Calculated properties

| Formula | System | Theory | Remark | ΔV_rel (q = +1, EF = EV) [Å3] | Relaxation volume ΔV_rel of the +1 charge state, Fermi energy at the conduction band edge [Å3] | Slope of defect formation energy vs. (001) biaxial tensile strain, charge state +1, Fermi level at VBM [meV/%] | Rate of change of the formation energy with uniaxial-stress tensile strain along [100], q = +1, Fermi energy at the valence band edge, lowest value over orientations [meV/%] | Maximum strain derivative of the defect formation energy over orientations, uniaxial tension along [100], charge state +1, Fermi level at the VBM [meV/%] |
|---|---|---|---|---|---|---|---|---|
| Ga1 N1 | B-Ga pair (B(Ga)–Ga(i)), in its lowest form at each charge | DD-r2SCAN | not checked against measurements | 13.9 | 19.9 | -352 | -150 | -56 |